First-principles data

formula  space group  system  functional  result
ordered Ga0.5Al0.5N  P3m1, No. 156  -2.4% (0001) biaxial strain  PET-OMat-S (machine-learned potential)  E_strain 18.39 meV/atom; average in-plane normal stress (+ tensile, − compressive) -11.37 GPa
hcp Cd  -  +1.6% uniaxial deformation along [0001]  PET-OMat-S (machine-learned potential)  E_strain 0.384 meV/atom; uniaxial stress (tension positive) 0.338 GPa
2H-Si  -  +2.4% [11-20] uniaxial strain, lateral dimensions fixed  PET-OMAD-S (machine-learned potential)  E_strain 5.140 meV/atom; uniaxial stress (tension positive) 3.400 GPa
BeZnS2  P3m1, No. 156  +2% uniaxial deformation along [0001]  SevenNet-0 (machine-learned potential)  E_strain 2.860 meV/atom; uniaxial stress (tension positive) 2.641 GPa
hexagonal close-packed Mg  -  -1.5% (0001) biaxial strain  PET-OMAD-S (machine-learned potential)  E_strain 2.555 meV/atom; average in-plane normal stress (+ tensile, − compressive) -1.274 GPa
rhombohedral NaN3  -  (0001) plane strained biaxially by +1.6%, remaining dimensions unchanged  r2SCAN  E_strain 0.552 meV/atom; average in-plane normal stress (+ tensile, − compressive) 0.764 GPa
2H-LiNbS2  P63/mmc, No. 194  -0.5% uniaxial deformation along [0001]  PET-MAD-S 1.6 (machine-learned potential)  E_strain 0.150 meV/atom; uniaxial stress (tension positive) -0.631 GPa
zinc-blende InP  F-43m  -0.75% biaxial strain in the (111) plane  Vashishta (force field)  E_strain 1.191 meV/atom; average in-plane normal stress (+ tensile, − compressive) -1.017 GPa